With B3LYP-D4/C-PCM with no outer waters, we obtain for [Ni(CH2N5)2(OH)(H2O)3]⁻ dissolved in water (octahedral, triplet, ligand bound by 2 ring N; ligand, in any protonation state: 5-aminotetrazolate) (remark: a species may have a lower form) a shortest bond length from Ni to the ligand's ring N of 2.051 Å, a longest bond length from Ni to the ligand's ring N of 2.058 Å, a Ni–OH bond length of 2.052 angstrom, a shortest Ni–Ow bond distance of 2.149 angstrom and a maximum Ni–O(water) bond length of 2.249 angstrom.

With HSE06, we obtain for a near-interface N vacancy with incorporated F in the Si3N4/Si(001) stack (z = 3.7 Å into amorphous Si3N4, with z = 0 at interface 1) (remark: one site in one model; this method missed its lab check) a defect level (+2/0) above EV of silicon of 0.20 eV.

Calculations on gaseous Ru(NMe2)2 (name: bis(dimethylamido)ruthenium) with binary-encounter-Bethe (BEB) theory on G0W0 levels//ωB97X-D3(BJ) (remark: not checked against measurements) yield an electron-impact ionisation rate coefficient for Maxwellian electrons at kT = 2 eV of 2.1e-15 m³/s, an electron-impact ionisation rate coefficient for Maxwellian electrons at kT = 3 eV of 1.1e-14 m³/s, an electron-impact ionisation rate coefficient for Maxwellian electrons at kT = 5 eV of 5.1e-14 m³/s and an electron-impact ionisation rate coefficient for Maxwellian electrons at kT = 10 eV of 2.1e-13 m³/s.

With r²SCAN on HSE06 geometries, we obtain for a Be–Sn defect pair (Be_Ga–Sn_Ga) in β-gallium oxide (C2/m) (charge +1, spin 1/2, on the Ga site with 4 O at a mean 1.84 Å and the Ga site with 6 O at a mean 2.00 Å, about Cs symmetry, nucleus: O with 1 Be at 1.59 Å and 2 Ga at 1.83 to 1.94 Å, 2.68 Å from the atom with the most spin, mean of 2 alike) (remark: in a test radical the isotropic part was over 25% off the all-electron value) a ¹⁷O isotropic hyperfine coupling constant of -5.81 MHz and a uniaxial hyperfine constant b of the oxygen-17 nucleus (A∥ = a + 2b) of -7.57 MHz.

Calculations on initially bare GaAs(110), after adsorbing 0.7 HBr per nm² (1.35 nm² cell) with rev-vdW-DF2//r²SCAN+rVV10 (remark: r2SCAN+rVV10 missed its lab check on level shifts) yield a ΔE_vac vs. the unmodified surface (referenced to the potential deep in the slab) of 0.24 eV.

Calculations on a surface Ir atom (bonded to H, O and 9 Ir; 1.2 Å below the adsorbate-free surface's top heavy atom; one of 2 alike) beside reacted SiH2(NMe2)2 (split into C4H12N2Si (on Ir and O), H (on O) and H (on Ir)) on Ir(111), with a quarter layer of O in fcc hollows (2×2) (coverage 0.98 per nm²) with RPBE ΔSCF on r²SCAN+rVV10 geometries (remark: its lab check passed, but had no case like this; other products may be lower) yield an Ir 4f7/2 binding energy (referenced to the Fermi level, calibrated to one measured line) of 60.67 eV and a ΔEB(Ir 4f7/2) relative to the substrate line of -0.14 eV.

Calculations on a Ga atom (bonded to 4 O at 1.83 to 1.88 Å) (the higher in coupling of 2 such) in amorphous oxide of Ga and Zn in the atomic ratio 2:1 (pristine structure from quench run 8) with r2SCAN (remark: such values missed their lab check; a learned potential made the glass) yield a ⁷¹Ga quadrupolar coupling constant C_Q of 14.9 MHz and an asymmetry ηQ of the quadrupole coupling tensor of 0.56.

With r²SCAN+rVV10, we obtain for Hf0.5Zr0.5O2:Sn (Pca2₁, Sn on 6.25% of cation sites) (film orientation (111), biaxial strain +2%, one Hf15Zr15Sn2O64 SQS, switching path: uniform, polar ↔ spacer layer swap) (remark: another path to the same state is lower) a volume per cation at the transition state of 35.70 Å^3 and a calculated electronic band gap (at the transition state) of 4.8 eV.